When AlTiSm2O6 (R-3) is calculated with SevenNet-0 (machine-learned potential), the C$_{11}$ is 248.0 GPa, the C$_{12}$ is 163.3 GPa, the C$_{13}$ is 106.8 GPa, the C$_{33}$ is 237.0 GPa and the C$_{44}$ is -6.61 GPa.
When K3SbS4 (I-43m) is calculated with MACE-MPA-0 (machine-learned potential), the C$_{11}$ is 31.96 GPa, the C$_{12}$ is 3.40 GPa and the C$_{44}$ is -1.55 GPa.
We ran SevenNet-l3i5 (machine-learned potential) on RuNiSi$_{4}$ (R$\bar{3}$m) and found that its C$_{11}$ is 161.3 GPa, its C$_{12}$ is 144.7 GPa, its C$_{13}$ is 134.7 GPa, its C$_{33}$ is 172.9 GPa and its C$_{44}$ is 8.57 GPa.
When Al2Ag3In3 (P-6m2) is calculated with PET-MAD-S 1.6 (machine-learned potential), the C$_{11}$ is 50.62 GPa, the C$_{12}$ is 59.06 GPa, the C$_{13}$ is 53.02 GPa, the C$_{33}$ is 115.7 GPa and the C$_{44}$ is 8.48 GPa.
When AgPt3B (P6/mmm) is calculated with PET-OMat-S (machine-learned potential), the C$_{11}$ is 266.0 GPa, the C$_{12}$ is 152.2 GPa, the C$_{13}$ is 99.33 GPa, the C$_{33}$ is 400.4 GPa and the C$_{44}$ is -6.00 GPa.
We ran DFT-PBEsol on RuTiAl2 (Fm-3m) (remark: doubtful: the cell is unstable against strain in DFT) and found that its C$_{11}$ is 136.6 GPa, its C$_{12}$ is 180.6 GPa and its C$_{44}$ is 94.57 GPa.
When rutile hafnia (P4$_{2}$/mnm) is calculated with DFT-PBEsol, the C$_{11}$ is 284.0 GPa, the C$_{12}$ is 201.7 GPa, the C$_{13}$ is 157.6 GPa and the C$_{44}$ is 106.1 GPa.
We ran SevenNet-l3i5 (machine-learned potential) on MoSi$_{2}$C$_{3}$ (P3m1) and found that its C$_{11}$ is 338.6 GPa, its C$_{12}$ is 151.0 GPa, its C$_{13}$ is 144.5 GPa, its C$_{33}$ is 357.7 GPa and its C$_{44}$ is -87.36 GPa.